Calculated properties

vdW-DF3-opt2 gives a (10-10)-oriented surface of Ti3Co2Au3 [P-62m] (17.6 Å film) a work function of 4.3 eV.
r²SCAN+rVV10 gives the (110) surface of Ti2WNi [P4/mmm] (6.6 Å film) a work function of 4.6 eV.